{"compound": "MgHgSeS", "space_group": "R3m, rhombohedral", "method": "r2SCAN+rVV10", "quadrupole coupling size (Hg) [MHz]": 29.1, "highest NQR line (Hg) [MHz]": 14.5}
{"compound": "Mo2NiIr", "space_group": "Pmm2, orthorhombic", "method": "r2SCAN", "elastic constant (C44) [GPa]": 139, "elastic constant (C55) [GPa]": 89.5, "elastic constant (C66) [GPa]": 131}
{"compound": "amorphous Ge28Sb35Te37", "method": "r2SCAN with HSE06's shift", "remark": "a learned potential made the glass; this method failed a lab check: Tauc gap, between like materials", "computed Tauc gap [eV]": 0.321}
{"compound": "La2PtCu2", "space_group": "C2/m, monoclinic", "method": "r2SCAN", "field gradient Vzz (Pt) [×10²¹ V/m²]": -28.1, "field gradient's asymmetry (Pt)": 0.98}
{"compound": "potassium silver carbonate", "space_group": "Ibca, orthorhombic", "system": "300 K", "method": "r2SCAN", "frequency below which heat is carried (90%) [cm-1]": 128}
{"compound": "Sr3Fe2IrO9", "space_group": "C2/m", "system": "193Ir Mössbauer spectrum", "method": "r2SCAN", "quadrupole splitting (Ir) [mm/s]": 0.78, "field gradient Vzz (Ir) [×10²¹ V/m²]": 4.77, "field gradient's asymmetry (Ir)": 0.64}
{"compound": "VCo9Al2", "space_group": "P4/mmm, tetragonal", "method": "r2SCAN + SOC", "magnetic anisotropy constant [MJ/m³]": 0.36, "magnetic anisotropy energy [meV per magnetic atom]": 0.030, "magnetic anisotropy field [T]": 0.92, "magnetic hardness parameter": 0.69, "bound on the energy product [kJ/m³]": 188}
{"compound": "Cu2CdGeTeS3", "space_group": "Cm", "system": "F on S's site, site 2a at 0.88 0 0.73", "method": "DD-RSH-CAM", "transition level above valence band (+1/-1) [eV]": 0.94, "transition level below conduction band (+1/-1) [eV]": 0.57}
{"compound": "GdOs2GeSi", "space_group": "I4mm", "method": "r2SCAN", "field gradient Vzz (Os) [×10²¹ V/m²]": 16.5, "field gradient's asymmetry (Os)": 0.57}
{"compound": "Ag2CdSnTe2Se2", "space_group": "Fmm2, orthorhombic", "method": "GW (G₀W₀@HSE06)", "computed least direct gap [eV]": 0.71}
{"compound": "RbGaCr2O8", "space_group": "C2/m, monoclinic", "system": "300 K", "method": "r2SCAN", "median lifetime (heat carriers along the worst direction) [ps]": 4.8}
{"compound": "Ba2ZnHfS5", "space_group": "Cmc2_1, orthorhombic", "method": "r2SCAN + SOC", "remark": "The undoped crystal's own electrons and holes change the coefficient by 10 μV/K or more up to 10¹⁸ per cm³ at 900 K, and the second set's often at heavier doping and lower temperature too. Those values hang on the gap, and on giving electrons and holes the same relaxation time. r2SCAN usually makes a gap too narrow. HSE06 gives these bands a gap of 1.90 eV", "undoped Seebeck coefficient (600 K) [μV/K]": -690}
{"compound": "beta-potassium ditelluride", "space_group": "P6_3/mmc, hexagonal", "system": "p-type carriers", "method": "HSE06 + SOC", "Seebeck coefficient at 900 K (doping 1e+21 per cm³) [μV/K]": 90}
{"compound": "PdPt2F9", "space_group": "C2, monoclinic", "method": "r2SCAN", "effective density of valence states at 300 K [per cm³]": 7.3e+20, "distance to the valence top of the other spin [eV]": 0.68}
{"compound": "SrBi2Al2O7", "space_group": "R32, rhombohedral", "system": "300 K", "method": "r2SCAN", "lattice thermal conductivity [W/(m K)]": 1.9, "isotopically pure lattice thermal conductivity [W/(m K)]": 1.9, "lattice thermal conductivity in 100 nm grains [W/(m K)]": 1.6, "lattice thermal diffusivity [mm²/s]": 1.0, "heat capacity weighted anharmonic linewidth percent of frequency": 2.4}
{"compound": "Ba2ScSbO6", "space_group": "Fm-3m, cubic", "system": "missing antimony atom (v_Sb)", "method": "r2SCAN with HSE06 band edges", "unpaired electrons (charge +3)": 2}
{"compound": "β-niobium oxynitride", "system": "oxygen on the nitrogen site (O_N)", "method": "r2SCAN with HSE06 band edges", "remark": "further charges may be stable", "transition level above valence band (+1/0) [eV]": 2.75}
{"compound": "Sc6CoRh5", "space_group": "Cmmm, orthorhombic", "method": "r2SCAN", "Curie temperature [K]": 310, "mean field temperature [K]": 397, "Curie Weiss temperature [K]": 397, "magnon bandwidth [meV]": 315}
{"compound": "BaAl2Se4", "space_group": "Cccm, orthorhombic", "system": "electron carriers", "method": "r2SCAN + SOC", "Seebeck coefficient at 600 K (doping 1e+21 per cm³) [μV/K]": -62}
{"compound": "GeSbP", "space_group": "Pm, monoclinic", "method": "r2SCAN+rVV10", "rms displacement along one axis at 298 K (Ge) [Å]": 0.097, "rms displacement along one axis at 298 K (Sb) [Å]": 0.125, "rms displacement along one axis at 298 K (P) [Å]": 0.098}
{"compound": "Hf3Ir2PdAl3", "space_group": "P-62m, hexagonal", "system": "193Ir Mössbauer parameters", "method": "r2SCAN", "quadrupole splitting (Ir) [mm/s]": 7.01, "field gradient Vzz (Ir) [×10²¹ V/m²]": 45.5, "field gradient's asymmetry (Ir)": 0.00}
{"compound": "AgCu2SbS4", "space_group": "I-42m, tetragonal", "system": "p-type carriers", "method": "HSE06 + SOC", "Seebeck coefficient at 600 K (doping 1e+18 per cm³) [μV/K]": 625, "Seebeck coefficient at 600 K (doping 1e+19 per cm³) [μV/K]": 431, "Seebeck coefficient at 600 K (doping 1e+20 per cm³) [μV/K]": 252, "Seebeck coefficient at 600 K (doping 1e+21 per cm³) [μV/K]": 111}
{"compound": "PtCu", "space_group": "P-6m2, hexagonal", "method": "r2SCAN", "field gradient Vzz (Pt) [×10²¹ V/m²]": 0.78, "field gradient's asymmetry (Pt)": 0.00}
{"compound": "Mn6CoRu", "space_group": "Cmmm, orthorhombic", "method": "r2SCAN + SOC", "orbital moments (spins along a, Ru) [μB]": 0.005, "orbital moments (spins along b, Ru) [μB]": 0.000}
{"compound": "HgC4N2H4Br2", "space_group": "C2/m, monoclinic", "method": "r2SCAN+rVV10", "field gradient Vzz (Hg) [×10²¹ V/m²]": 7.13, "field gradient's asymmetry (Hg)": 0.29, "quadrupole coupling size (Hg) [MHz]": 66.7, "highest NQR line (Hg) [MHz]": 33.8, "field gradient Vzz (C) [×10²¹ V/m²]": 3.51}
{"compound": "Sc3IrPd2", "space_group": "P4/mmm, tetragonal", "method": "r2SCAN", "quadrupole coupling size (Pd) [MHz]": 5.73, "highest NQR line (Pd) [MHz]": 1.72}
{"compound": "Rb6AuBr3Cl2", "space_group": "C2/m, monoclinic", "system": "197Au Mössbauer parameters", "method": "r2SCAN+rVV10", "quadrupole splitting (Au) [mm/s]": 0.14, "field gradient Vzz (Au) [×10²¹ V/m²]": 1.30, "field gradient's asymmetry (Au)": 0.50}
{"compound": "Ba3SrMg2", "space_group": "P4/mmm, tetragonal", "method": "r2SCAN", "net moment [μB/atom]": 0.00}
{"compound": "hexagonal antiperovskite Ba3SbN", "system": "missing nitrogen atom (v_N), at the allowed chemical potentials that minimize its formation energy", "method": "r2SCAN+rVV10 with HSE06 band edges", "remark": "further charges may be stable", "formation energy with Fermi level in mid gap [eV]": -0.61}
{"compound": "Fe6AlSi", "space_group": "P4/mmm, tetragonal", "method": "r2SCAN", "lowest plasmon [eV]": 18.76}
{"compound": "La3Ga2CrO9", "space_group": "P-3m1", "method": "r2SCAN + SOC", "magnetic anisotropy constant [MJ/m³]": 0.0023, "magnetic anisotropy energy [meV per magnetic atom]": 0.0025}
{"compound": "Y4AuSe2S", "space_group": "P2/m", "method": "r2SCAN", "field gradient Vzz (Au) [×10²¹ V/m²]": 27.2, "field gradient's asymmetry (Au)": 0.75, "quadrupole coupling size (Au) [MHz]": 360, "highest NQR line (Au) [MHz]": 196}